DFT results

Formula & Space group & Case & Functional & Remark & Surface energy γ [J/m2] \\
\hline
SrNiAgGe & P4/nmm & (100) surface, 5.9 Å film & PET-OMat-S (machine-learned potential) & - & 0.60 \\
Zr-Fe-Ir compound Zr$_{3}$Fe$_{2}$Ir & P4/mmm, No. 123 & (110) surface, thickness t = 6.8 Å & HISS & doubtful: it includes the strain energy of another functional's geometry & 1.39 \\
Hf-Cu-Zn compound HfCuZn & P$\bar{6}$m2, No. 187 & (11$\bar{2}$0) surface, thickness t = 12.8 Å & DFT-PBEsol & - & 1.97 \\
Mn-Al compound MnAl & Pmma, No. 51 & (100) surface, thickness t = 14.9 Å & PET-OMat-S (machine-learned potential) & - & 1.59 \\
zirconium tantalum tungsten carbide (ZrTa$_{2}$WC$_{4}$) & R3m, No. 160 & (11$\bar{2}$0) surface, thickness t = 6.3 Å & DFT-PBEsol & - & 3.31 \\
Ni4Au2Sn7 & C2/m & (100) surface, 6.6 Å film & r²SCAN+rVV10 & - & 1.16 \\
Sr$_{4}$SbTe$_{2}$Cl & I4/mmm, No. 139 & (100) surface, thickness t = 16.3 Å & PBEsol+D3(BJ) & doubtful: it includes the strain energy of another functional's geometry & 0.61 \\
tantalum tungsten molybdenum nitride (TaW$_{2}$MoN$_{4}$) & P$\bar{6}$m2, No. 187 & (11$\bar{2}$0) surface, thickness t = 4.3 Å & hybrid DFT (HSE06) & doubtful: it includes the strain energy of another functional's geometry & 2.77 \\